Pd2SrSi2(100) slab (I4/mmm), 6.4-Å-thick slab by PBEsol -> electronic density of states near the Fermi level (within about 0.2 eV) 0.510 states/eV per atom
AuAgBa2As2 (P-6m2) by r2SCAN -> electronic density of states near the Fermi level (within about 0.2 eV) 0.022 states/eV per atom
CaIrSn (P4/nmm), (100) surface, 8.8 Å film by WC -> electronic density of states near the Fermi level (within about 0.2 eV) 0.467 states/eV per atom
V5Si(100) slab (Cmmm), 6.1-Å-thick slab by MVS -> electronic density of states near the Fermi level (within about 0.2 eV) 1.039 states/eV per atom